Computed values

amorphous-phase La2Si2O7, reaction Si-O + CH3OH → Si-OCH3 + H-O of one molecule with one Si-O bond, pristine network, typical Si–O bond of 1.64 Å (attacked Si: 4 O, leaving O: 1 Si, 2 La at 86° and 165° to the bond) by r²SCAN+rVV10 (remark: a learned potential made the glass) → Bader charge of the attacked Si 3.21 e, Bader charge of the leaving O -1.55 e